Calculated properties

Formula, Symmetry, Case, Functional, Result
MgHg2S3, Cc, -, TASK, median of the optical transition energies 5.932 eV
BaSc4O7, Pmn21, fixed BaGa4O7 cell, r²SCAN, median of the optical transition energies 8.552 eV
YbI2, Pnnm, +3.6% shear strain between [001] and [100], HSE06, median of the optical transition energies 7.902 eV; strain energy per atom 1.305 meV/atom; stress in shear 0.280 GPa
SrPbGeSe4, Ama2, -, r²SCAN, median of the optical transition energies 4.625 eV
Sr2Ti3O8, C2/m, -, PBEsol, median of the optical transition energies 6.720 eV; directionally averaged hole effective mass (harmonic mean) 2.105 m0
beta-silver bismuth diselenide, -, external pressure of 3 GPa, HSE06+BSE, median of the optical transition energies 2.686 eV
Zn2Cd2SSe2Te, Amm2, -, PBEsol, median of the optical transition energies 4.665 eV
Y2SiO5, Pnma, -, PBEsol, median of the optical transition energies 9.559 eV